Simulation summary

Task: estimate the DFT (PBE) result for RbAu (rubidium auride) [I4$_{1}$md, tetragonal].
Answer: heat of formation -0.23 eV per atom

Q: What does r²SCAN+rVV10 give for Li$_{2}$TcCl$_{6}$ [Cmmm, orthorhombic]?
A: The heat of formation is -1.30 eV per atom.